{"compound": "the reaction RhCl(CO)2* + Zn* → Rh(CO)2* + ZnCl* on Rh(111)", "method": "rev-vdW-DF2", "remark": "close to its periodic image, so may depend on the cell's size; a lower path, on which other bonds change too, may exist", "length of the breaking Rh-Cl bond in the transition state [Å]": 3.09, "Cl-Zn separation at the saddle point for the nascent bond [Å]": 2.47, "ν‡ (magnitude of the imaginary frequency, fixed slab) [cm-1]": 42, "q_Bader(ads) at the TS [e]": -0.04, "ZPVE correction to the forward barrier height [eV]": -0.01}